ruthenium impurity diffusion along the Σ7 [-111](321) STGB of FCC rhodium; PBEsol (remark: the same calculation in r2SCAN missed its lab check); excess energy of Ru on a substitutional site over the most favorable Ru configuration there 0.00 eV; relative energy of the substitutional Ru–vacancy pair on Rh sites, referenced to the most stable Ru state there 1.08 eV; excess energy of interstitial or interstitialcy Ru over the most favorable Ru state there 1.78 eV